Computed values

Crystal  Space group  Case  Method  Remark  PL band width W(0 K) for electron capture by the +2 state [eV]
monoclinic HfO<sub>2</sub>  P2<sub>1</sub>/c  vacancy on the oxygen sublattice adjacent to substitutional zirconium on the hafnium site, at the O site with 3 Hf neighbors (average distance 2.08 Å), spin moment 0 μB in the +2 charge state and 1 μB in the +1 charge state  HSE  such values missed their lab check  0.50